First-principles data

Crystal, Symmetry, Method, Result
Zr3HfO8, "P1, no. 1", r2SCAN, rms displacement along one axis at 0 K (Hf) 0.027 Å; rms displacement along one axis at 0 K (Zr) 0.031 Å; rms displacement along one axis at 0 K (O) 0.053 Å
Ru7Ba2O18, "P-1, no. 2", r2SCAN, rms displacement along one axis at 0 K (Ba) 0.038 Å; rms displacement along one axis at 0 K (Ru) 0.030 Å; rms displacement along one axis at 0 K (O) 0.054 Å
NiLi2O3, "C2/m, no. 12", r²SCAN+U, rms displacement along one axis at 0 K (Li) 0.083 Å; rms displacement along one axis at 0 K (Ni) 0.032 Å; rms displacement along one axis at 0 K (O) 0.051 Å
TiSe, "Pnma, no. 62", r2SCAN, rms displacement along one axis at 0 K (Ti) 0.043 Å; rms displacement along one axis at 0 K (Se) 0.038 Å
IrPTe, "Pbca, no. 61", r2SCAN, rms displacement along one axis at 0 K (Ir) 0.026 Å; rms displacement along one axis at 0 K (P) 0.041 Å; rms displacement along one axis at 0 K (Te) 0.030 Å
Ga2NiEr, "Cmcm, no. 63", r2SCAN, rms displacement along one axis at 0 K (Er) 0.033 Å; rms displacement along one axis at 0 K (Ni) 0.043 Å; rms displacement along one axis at 0 K (Ga) 0.042 Å
beta-MoGe2, I4/mmm, r2SCAN, rms displacement along one axis at 0 K (Mo) 0.031 Å; rms displacement along one axis at 0 K (Ge) 0.037 Å
MoGdSr2O6, "P21/c, no. 14", r²SCAN+U, rms displacement along one axis at 0 K (Sr) 0.042 Å; rms displacement along one axis at 0 K (Gd) 0.030 Å; rms displacement along one axis at 0 K (Mo) 0.031 Å; rms displacement along one axis at 0 K (O) 0.061 Å
KPt2Se3, R-3m, r²SCAN+rVV10, rms displacement along one axis at 0 K (K) 0.069 Å; rms displacement along one axis at 0 K (Pt) 0.033 Å; rms displacement along one axis at 0 K (Se) 0.041 Å
Mo3Ca2O8, "P63mc, no. 186", r²SCAN+U, rms displacement along one axis at 0 K (Ca) 0.048 Å; rms displacement along one axis at 0 K (Mo) 0.034 Å; rms displacement along one axis at 0 K (O) 0.056 Å
ZrGe2, "Cmcm, no. 63", r2SCAN, rms displacement along one axis at 0 K (Zr) 0.034 Å; rms displacement along one axis at 0 K (Ge) 0.039 Å
HgNH2Cl, "Pmma, no. 51", r²SCAN+rVV10, rms displacement along one axis at 0 K (Hg) 0.042 Å; rms displacement along one axis at 0 K (N) 0.064 Å; rms displacement along one axis at 0 K (H) 0.135 Å; rms displacement along one axis at 0 K (Cl) 0.067 Å
NiPdGe, P4/nmm, r2SCAN, rms displacement along one axis at 0 K (Ni) 0.040 Å; rms displacement along one axis at 0 K (Pd) 0.039 Å; rms displacement along one axis at 0 K (Ge) 0.038 Å
In2CaSe4, "Cccm, no. 66", r²SCAN+rVV10, rms displacement along one axis at 0 K (Ca) 0.062 Å; rms displacement along one axis at 0 K (In) 0.043 Å; rms displacement along one axis at 0 K (Se) 0.046 Å
vacancy-ordered double perovskite TiCs2Cl6, -, r²SCAN+rVV10, rms displacement along one axis at 0 K (Cs) 0.049 Å; rms displacement along one axis at 0 K (Ti) 0.050 Å; rms displacement along one axis at 0 K (Cl) 0.063 Å
Th2PON, "P3m1, no. 156", r2SCAN, rms displacement along one axis at 0 K (Th) 0.026 Å; rms displacement along one axis at 0 K (P) 0.048 Å; rms displacement along one axis at 0 K (O) 0.057 Å; rms displacement along one axis at 0 K (N) 0.056 Å